DFT results

| compound | theory | remark | bond dissociation energy at 0 K [eV] |
|---|---|---|---|
| vapor-phase elimination of atomic Cl from SeHCl to give SeH | PBE0-D3(BJ)//ωB97X-D3(BJ) | not checked against measurements | 2.55 |